Simulation summary

Task: estimate the LDA (VWN) result for MnAu4Mg3 in I4/mmm, #139.
Answer: electronic density of states near the Fermi level (within about 0.2 eV) 0.355 states/eV per atom, spin polarisation in the vicinity of the Fermi level -15.95 % and maximum site-projected spin moment 3.799 μ_B

Q: What does PBEsol+SOC give for MnMo in P4/nmm, #129 (constrained to the MnCr lattice)?
A: The electronic density of states near the Fermi level (within about 0.2 eV) is 1.245 states/eV per atom, the maximum site-projected spin moment is 0.765 μ_B and the largest magnitude of the atomic orbital moment μ_L is 0.007 μ_B.

Q: What does DFT (PBEsol) give for LuScSi in I4/mmm, #139 (under biaxial strain of -2% in the (001) plane)?
A: The electronic density of states near the Fermi level (within about 0.2 eV) is 1.267 states/eV per atom, the elastic strain energy is 9.074 meV per atom and the half-trace of the in-plane stress tensor (compression negative) is -3.271 GPa.

Task: estimate the optB86b-vdW result for HfVSeTe3 in Pm, #6.
Answer: electronic density of states near the Fermi level (within about 0.2 eV) 0.502 states/eV per atom, spin polarisation in the vicinity of the Fermi level 62.76 % and maximum site-projected spin moment 1.425 μ_B

Task: estimate the DFT (r2SCAN) result for RuPt2AgRh4 in R-3m.
Answer: electronic density of states near the Fermi level (within about 0.2 eV) 1.070 states/eV per atom, spin polarisation in the vicinity of the Fermi level -18.49 % and maximum site-projected spin moment 1.744 μ_B

Q: What does DFT (PBEsol) give for Ti3Sn2N5 in C2/m, #12?
A: The electronic density of states near the Fermi level (within about 0.2 eV) is 0.429 states/eV per atom.

Q: What does revTPSS give for Zr4InBi in Cmmm, #65 (under biaxial strain of +3% in the (100) plane)?
A: The electronic density of states near the Fermi level (within about 0.2 eV) is 0.715 states/eV per atom.

Q: What does DFT (PBEsol) give for Cd2ZnO3 in P-3m1?
A: The electronic density of states near the Fermi level (within about 0.2 eV) is 0.210 states/eV per atom.